Simulation summary

CaGaSiZn2 (space group I-4m2) was studied in GAM, where its calculated bandgap energy equals 0.0 eV.

Ca3N8Ru2Sr5 (space group P1) was studied in hybrid DFT (HSE06), where its V/N equals 17 Å^3/atom.

Within DFT (PBEsol), AlIr2Zn (space group P4/mmm) is found to have a V/N of 13 Å^3/atom.

Cu2Ga3Y (space group P6/mmm) was studied in hybrid DFT (HSE06), where its calculated bandgap energy equals 0.0 eV.

Na3AgI3Br (space group Pm-3m) was studied in vdW-DF-cx, where its V/N equals 30 Å^3/atom.

YPdAgGe2 (space group I-4m2) was studied in r2SCAN+SOC, where its electronic DOS in a window of about ±0.2 eV centered on the Fermi energy equals 0.310 states/eV per atom.

Hf2RuRh (space group Fm-3m) (on the lattice of Ti2RuRh) was studied in MS-PBEl, where its electronic DOS in a window of about ±0.2 eV centered on the Fermi energy equals 0.633 states/eV per atom and its ⟨v_F⟩ equals 5.069 10⁵ m/s.

ordered Mg0.5Cd0.5Se (space group R3m) was studied in mBJ, where its calculated E_g (direct) equals 2.561 eV.

Within HSEsol, O8Si2TiZr (space group I-4m2) is found to have a calculated bandgap energy of 4.3 eV.

Within LAK, ordered Mg0.5Hg0.5O (space group P63/mmc) is found to have a V/N of 14 Å^3/atom.

Within DFT (PBEsol), Mg2CdNi3Zn2 (space group Immm) (on the lattice of Mg2CdPd3Zn2) (remark: without LO-TO splitting) is found to have a highest phonon wavenumber at q = 0 (without LO–TO splitting) of 263 cm^-1.

Within DFT (r2SCAN), AgAl2Sc3 (space group P4/mmm) (remark: without LO-TO splitting) is found to have a highest phonon wavenumber at q = 0 (without LO–TO splitting) of 291 cm^-1.